Computed values

When AsLaZr (P4/nmm, No. 129) is calculated with MS-PBEl, the average DOS within approximately ±0.2 eV of the Fermi level is 0.816 states/eV per atom.
When Cu₂LaPd (R3m, No. 160) is calculated with r2SCAN+D3(BJ)-ATM, the average DOS within approximately ±0.2 eV of the Fermi level is 0.473 states/eV per atom and the average v_F is 4.452 10⁵ m/s.